formula	system	functional	remark	⁶⁷Zn C_Q [MHz]
amorphous InGaZnO4 of low density (5.53 g/cm³)	Zn atom (bonded to 4 O; 3.31 Å from the defect) at an O vacancy holding one H (charge +1; as H on metal; the missing O was bonded to 3 In and 1 Zn; nearest metals In at 1.8 Å, In at 2.5 Å, In at 2.8 Å, In at 2.9 Å and Zn at 3.0 Å)	HSE06 on r2SCAN geometries	such values missed their lab check; a learned potential made the glass	-26.4